Q: What does DFT-r2SCAN give for cubic AgCuMgZr (F4̄3m, #216)?
A: The average Bader charge of Mg is 1.55 e, the average Bader charge of Zr is 1.42 e, the average Bader charge of Cu is -1.33 e and the average Bader charge of Ag is -1.64 e.